| Compound | Space group | System | Method | Remark | Result |
|---|---|---|---|---|---|
| β-gallium sesquioxide | - | (Al_Ga + Oᵢ) complex, charge -2, on the Ga site with 6 O at 1.94 to 2.08 Å, atom: O with 4 Ga at 2.03 to 2.07 Å and 3 O at 2.38 to 2.41 Å, part of the defect | PBEsol ΔSCF on r²SCAN geometries | such values missed their lab check | O 1s binding energy minus its site-averaged value in the defect-free lattice -2.15 eV |
| Cu₃Al | Pmmn | 0.2 at.% excess Al, with the a axis shorter than b | r²SCAN + dilute-defect thermodynamics | this method missed its lab check on diffusion in compounds; a lower path may exist | E_a = E_f + E_m for diffusion along [100] mediated by Al antisite-vacancy pairs at 300 °C, effective value 1.77 eV; effective activation energy for divacancy-mediated diffusion along the a axis at 300 °C (formation + migration) 3.52 eV |
| α-aluminum(III) oxide | R-3c | Ge_Al center, charge +1, no free-carrier scattering, averaged over directions | PBEsol (partly with r²SCAN force constants) + T-matrix and Boltzmann transport | the same calculation in r2SCAN missed its lab check on dopants that give free carriers; the defect's scattering is probably a little low | lattice thermal conductivity κ_L (300 K, 1e17 defects/cm³) 36.5 W m⁻¹ K⁻¹; phonon thermal conductivity at 300 K and a defect density of 1 × 10¹⁸ cm⁻³ 36.4 W m⁻¹ K⁻¹; lattice thermal conductivity at 300 K for a defect concentration of 1 × 10¹⁹ cm⁻³ 35.8 W m⁻¹ K⁻¹; lattice thermal conductivity at 300 K for a defect concentration of 1 × 10²⁰ cm⁻³ 31.7 W m⁻¹ K⁻¹; phonon thermal conductivity at 300 K and a defect density of 1 × 10²¹ cm⁻³ 20.1 W m⁻¹ K⁻¹ |
| a free-standing (001) film of 4 cation layers cut from polar orthorhombic (Pca21) ZrO2 | - | polar axis c, with 2 H2O taken up on each face per 27 Å² cell, faces named by its polarization as cut | r²SCAN+rVV10 | not checked against measurements; the film left that phase as it relaxed, and what it became depends on the search; sensitive to the arrangement of H | E_vac at the face with positive polarisation charge referenced to E_vac at the face with negative polarisation charge -0.02 eV |
| amorphous Ga-Zn oxide (Ga:Zn = 2:1) | - | H atom (neighbours Ga at 1.57 Å (which has 3 O); nearest O at 2.65 and 2.75 Å) at an O vacancy holding two H (charge 0; as two H on metals; the missing O was bonded to 3 Ga; nearest metals Ga at 1.6 Å, Ga at 2.2 Å, Ga at 3.1 Å, Zn at 3.2 Å and Ga at 3.3 Å) | LAK on r²SCAN geometries | such values missed their lab check, which had only other elements; a learned potential made the glass | NQCC C_Q for ²H 0.074 MHz; quadrupolar asymmetry parameter η_Q 0.09 |
| InN(0001)-(2×2):H with N adatoms | - | reaction Mg(C5H5)2(g) + H* → MgC5H5* + C5H6(g) (exchange with a surface group; the molecule's C atom bonds to the surface group's H atom, and the rest of the molecule stays on the surface) at a surface N adatom, 1.30 nm² cell | r²SCAN+rVV10 | the saddle covers only a later part of the step | Bader charge of the reacting N atom at the transition state -1.64 e; Bader charge of the reacting H atom at the transition state 0.25 e; Bader charge of the reacting Mg atom at the transition state 1.70 e |
| Zn impurity at the bcc-Mo Σ13(510)[001] STGB | - | one solute atom per 0.76 nm² | r2SCAN | only its sign was checked against measurements | change in ideal work of separation per segregant atom, Rice-Wang thermodynamic model, segregant remaining at its as-fractured site (negative if embrittling) -1.12 eV; change in ideal work of separation per area, solute remaining where cleavage leaves it -0.24 J/m² |
| the gas-phase ion-pair formation e⁻ + SiCl3(OMe) → SiCl3⁻ + OCH3⁺ (rearranged) + e⁻ | - | - | ωB97M-V//ωB97X-D3(BJ) | not checked against measurements | thermochemical threshold E_th(0 K) 9.18 eV |
| a-Si₃N₄ surface bearing 4.3 NH₂ groups and 4.3 NH groups per nm² | - | reaction [C5H7O2]* + Ru(tmm)(CO)3 → [C5H7O2]Ru(tmm)(CO)2* + CO (Ru(tmm)(CO)3 = tricarbonyl(trimethylenemethane)ruthenium) at a full inhibitor layer of acetylacetone (enol) (bound by Hacac + NH2* → C5H7O2* + NH3; 3.4 per nm²), 1.16 nm² cell | HSE06-D3(BJ)//r²SCAN+rVV10 | not checked against measurements; from a constrained structure, not a true saddle; its edge-sharing tetrahedra may be unusually reactive; one patch of a glass that a learned potential made; the slab has a lower form | transition-state energy relative to the separated reactants 1.48 eV; activation energy E_a referenced to the adsorbed state 1.98 eV |
| TiSi2 | Fddd | randomly placed Ge atoms on Si sites, 6.2 per 100 lattice sites, or 9% of the Si sites, atoms at rest, averaged over directions | r²SCAN + Kubo-Greenwood on PBEsol geometries | not checked against measurements; the extrapolation to zero broadening is over 20% unsure; unreliable and perhaps mostly an artifact, as the method gives even the perfect crystal a sizable resistivity | residual electrical resistivity 3.1 μΩ-cm; ratio of residual resistivity ρ_0 to defect content 0.50 μΩ cm per % of sites |
| electron-impact ion-pair formation from gas-phase C₃F₃ giving CFCCF⁺ and F⁻ | - | parent molecule: trifluoropropargyl radical | CCSD(T)//ωB97X-D3(BJ) | not checked against measurements | thermochemical threshold E_th(0 K) 10.28 eV |
| CoSi2 | Fm-3m | free-standing 1.2 nm diameter [100] nanowire, 48 atoms per repeat, as Co16Si32 | RPBE on rescaled r²SCAN geometries | this method missed its lab check on elements' work functions | work function 4.44 eV |
| fragmentation of an isolated InH(NH₂)₂ molecule into InH(NH₂)⁻ and NH₂ upon electron attachment | - | - | PBE0-D3(BJ)//ωB97X-D3(BJ) | not checked against measurements; a structure keeps a stray imaginary mode | thermochemical threshold E_th(0 K) 1.59 eV |
| sandwich of non-crystalline Al₂O₃ between molybdenum (110) slabs enriched in oxygen by 6.2 atoms per nm² | - | Mo atom (bonded to 3 O at 2.09 to 2.14 Å and 4 Mo at 2.72 to 3.20 Å; in the electrode's outer plane) in a stack | r²SCAN ΔSCF | atoms' shifts narrowly missed their lab check; one small model of the interface; the stack has a lower, rebuilt form | Mo 3d5/2 CEBE (zero at E_F, scale calibrated to one measured line) 228.51 eV; XPS binding-energy shift of Mo 3d referenced to the average line in the electrode's interior 0.44 eV |
| Si | Fd-3m | extrinsic stacking fault on (111), repeated every 50 Å | TASK on r²SCAN geometries | not checked against measurements | computed band gap of the perfect crystal 1.020 eV |
| the reaction CH4* → CH3* + H* on Ir(211) | - | - | rev-vdW-DF2 | not checked against measurements | energy of reaction with all species adsorbed separately -0.80 eV |